compound	space group	case	functional	remark	result
monoclinic HfO2	P21/c	interstitial C, in its lowest form at each charge	hybrid DFT (HSE06)	not checked against measurements	transition level above valence band (+4/+2) 2.30 eV
free-standing GaS monolayer with Bi at the Ga site	-	-	rev-vdW-DF2	such values missed their lab check	transition level above valence band (+2/+1) -0.27 eV; transition level below conduction band (+2/+1) 2.70 eV; transition level relative to the vacuum level (+2/+1) -6.72 eV; transition level above valence band (+1/0) 0.23 eV; transition level below conduction band (+1/0) 2.20 eV; transition level relative to the vacuum level (+1/0) -6.22 eV
corundum (Al2O3)	-	Ni interstitial	hybrid DFT (HSE06)	a lower state may be missing; less sure for a partly filled d or f shell; the host's gap may be too narrow; this method missed its lab check	transition level above valence band (+3/+2) 0.47 eV; transition level below conduction band (+3/+2) 7.64 eV; transition level above valence band (+2/+1) 4.51 eV; transition level below conduction band (+2/+1) 3.60 eV; transition level above valence band (+1/0) 6.19 eV; transition level below conduction band (+1/0) 1.92 eV
wurtzite AlN	-	Y–vacancy defect pair (Y_Al–Va_Al), lowest formation energy configuration for each q	hybrid DFT (HSE06)	its two charges lie on unlike sites or axes; not checked against measurements	transition level above valence band (-1/-2) 2.30 eV; pressure coefficient of the transition level's height above the valence band (-1/-2) -6 meV/GPa; pressure coefficient of the transition level's depth below the conduction band (-1/-2) 49 meV/GPa
extra Ga atom in amorphous phosphosilicate with eight Si per P	-	cell average, taking the minimum-energy configuration from each cell	PBEsol on r2SCAN geometries	not checked against measurements; the glass is a bond-switching model	transition level above valence band (+3/+1) 0.43 eV; transition level above valence band (+1/0) 4.31 eV
one O adatom on unsupported puckered single-layer SnS	-	-	rev-vdW-DF2	an unsure charge correction; such values missed their lab check	transition level above valence band (+2/0) -0.29 eV; transition level below conduction band (+2/0) 1.80 eV; transition level relative to the vacuum level (+2/0) -5.08 eV
interstitial Li inside the layer in free-standing monolayer 2H-MoTe2	-	-	r2SCAN+rVV10	the same atoms are lower as another defect; such values missed their lab check	transition level above valence band (+1/0) -0.22 eV; transition level below conduction band (+1/0) 1.39 eV; transition level relative to the vacuum level (+1/0) -5.29 eV; transition level above valence band (0/-1) 1.04 eV; transition level below conduction band (0/-1) 0.13 eV; transition level relative to the vacuum level (0/-1) -4.03 eV
wurtzite GaN	-	As–B defect pair (As_N–B_Ga), lowest formation energy configuration for each q	DD-r2SCAN	not checked against measurements	transition level above valence band (+1/0) 0.86 eV; pressure coefficient of the transition level's height above the valence band (+1/0) -3 meV/GPa; pressure coefficient of the transition level's depth below the conduction band (+1/0) 41 meV/GPa
H_ad on free-standing ML 2H-WS2	-	-	rev-vdW-DF2	such values missed their lab check	transition level above valence band (0/-1) 1.65 eV; transition level below conduction band (0/-1) 0.21 eV; transition level relative to the vacuum level (0/-1) -4.28 eV
ordered In0.125Al0.875N	Cm, no. 8	Ag-on-Al substitution, atomically ordered alloy, substitution at the 2a Wyckoff site, 4 neighbouring N atoms, average site–N distance 1.91 Å	DD-RSH-CAM	less sure for a partly filled d or f shell	transition level above valence band (-1/-2) 2.69 eV; transition level below conduction band (-1/-2) 2.54 eV
added Ru atom in a-SiN:H (H content 20 at.%)	-	cell average, taking the minimum-energy configuration from each cell	r2SCAN+rVV10 on r2SCAN geometries	not checked against measurements; the glass is a bond-switching model; charge or spin leaves the guest in some cells; an electronic state is unsure; the guest binds to a flaw of the glass in some cells; inside a band	transition level above valence band (+4/+3) -0.97 eV; transition level above valence band (+3/+2) -0.40 eV
diamond cubic Si	Fd-3m	interstitial vanadium (V, which isn't a vacancy), in its lowest form at each charge	DD-r2SCAN	the spin is unsure	transition level above valence band (+2/+1) 0.40 eV; pressure coefficient of the transition level's height above the valence band (+2/+1) -8 meV/GPa; pressure coefficient of the transition level's depth below the conduction band (+2/+1) -9 meV/GPa